Simulation summary

Q: What does PBEsol ΔSCF on r2SCAN+rVV10 geometries give for an O atom (bonded to C and Ti; one of 2 alike) of intact adsorbed Ti(OiPr)4 on hydroxylated monoclinic HfO2(-111), with 2.3 terminal OH and 2.3 bridging OH per nm² (coverage 0.57 per nm²) (remark: its lab check passed, but had no case like this)?
A: The core-level O 1s binding energy (from the vacuum level of the adsorbate-free surface, calibrated to one measured line) is 536.15 eV and the core-level O 1s binding-energy shift (relative to the substrate's own line) is 0.80 eV.

Q: What does HSE06 ΔSCF on r2SCAN+rVV10 geometries give for an O atom (in a molecule with no bond to the surface; bonded to C and Si; accepting an H bond from O; one of 3 alike) of intact adsorbed Si(nPr)(OMe)3 on α-cristobalite SiO2(101) with 4.9 single silanols per nm² (coverage 0.61 per nm²) (remark: its lab check passed, but had no case like this)?
A: The core-level O 1s binding energy (from the vacuum level of the adsorbate-free surface, calibrated to one measured line) is 538.52 eV and the core-level O 1s binding-energy shift (relative to the substrate's own line) is 0.57 eV.